PBEsol run on orthorhombic Ga₃AlAs₃Sb in No. 25, silicon substitutional on arsenic (site 1 of 3), substitution level 1/12 finished: substitutional energy = 1.38 eV